r2SCAN gives Hf2Cu3Ga (Fmmm) a states at the Fermi level of 0.69 per eV per atom.

r²SCAN+rVV10 gives CaSnBi (Cmcm) a states at the Fermi level of 0.50 per eV per atom.

r2SCAN predicts that Ru2CrAl (P4/mmm) has a states at the Fermi level of 0.94 per eV per atom.

r2SCAN gives AgMnPtO6 (C2/c) a states at the Fermi level of 0.53 per eV per atom.

r2SCAN gives Sc3NSe (Cmcm) a states at the Fermi level of 0.57 per eV per atom.

r2SCAN predicts that MgPd15In4 (P4/mmm) has a states at the Fermi level of 0.77 per eV per atom.

r2SCAN gives EuPtIn4 (Cmcm) a states at the Fermi level of 0.39 per eV per atom.

r2SCAN gives Ba2Pt4In3 (Cmce) a states at the Fermi level of 0.40 per eV per atom.

r²SCAN+rVV10 predicts that ZrSnBi (P4/nmm) has a states at the Fermi level of 0.39 per eV per atom.

r2SCAN gives SrLaPtAu (Amm2) a states at the Fermi level of 0.72 per eV per atom.

r²SCAN+rVV10 predicts that TaTeS (P21/m) has a states at the Fermi level of 0.41 per eV per atom.

r²SCAN+rVV10 predicts that GaHf2Te4 (C2/m) has a states at the Fermi level of 0.35 per eV per atom.

r2SCAN predicts that Ti5Co4Ga (P4/mmm) has a states at the Fermi level of 0.47 per eV per atom.

r2SCAN gives TaAuAl (I4mm) a states at the Fermi level of 0.56 per eV per atom.

r2SCAN gives Sc6AgZn3 (P21/m) a states at the Fermi level of 0.81 per eV per atom.

r2SCAN predicts that MnNiZn (Imm2) has a states at the Fermi level of 0.33 per eV per atom.

r2SCAN predicts that Ag2AuSb (P4/mmm) has a states at the Fermi level of 0.30 per eV per atom.

r2SCAN predicts that BaMnRhAs2 (I-4m2) has a states at the Fermi level of 0.46 per eV per atom.

r2SCAN predicts that Y4Ni2GaGe4 (C2/m) has a states at the Fermi level of 0.32 per eV per atom.

r2SCAN gives Sr3Pt2Si4 (C2/m) a states at the Fermi level of 0.26 per eV per atom.

r2SCAN predicts that WFe2Pt (P4/mmm) has a states at the Fermi level of 0.63 per eV per atom.

r²SCAN+rVV10 gives Ca2NiSi (R3m) a states at the Fermi level of 0.64 per eV per atom.

r2SCAN gives Ag3Au12In (P-6m2) a states at the Fermi level of 0.30 per eV per atom.

r2SCAN predicts that Gd4B3C4 (P2/m) has a states at the Fermi level of 0.16 per eV per atom.

r2SCAN predicts that Ce2GdRu2 (C2/c) has a states at the Fermi level of 0.74 per eV per atom.

r2SCAN gives CuZn3 (Cmcm) a states at the Fermi level of 0.21 per eV per atom.

r2SCAN gives Pd2AgSb2 (C2/m) a states at the Fermi level of 0.34 per eV per atom.

r2SCAN predicts that Hf6PtAu (Pm-3) has a states at the Fermi level of 0.94 per eV per atom.

r2SCAN predicts that Ni3RuAl4 (P4/mmm) has a states at the Fermi level of 0.41 per eV per atom.

r2SCAN gives Fe4Ni15Ge (P4/mmm) a states at the Fermi level of 0.60 per eV per atom.

r2SCAN gives Yb2BeSi3 (Fmmm) a states at the Fermi level of 0.53 per eV per atom.

r2SCAN predicts that Cu5Al2Si (Pbam) has a states at the Fermi level of 0.28 per eV per atom.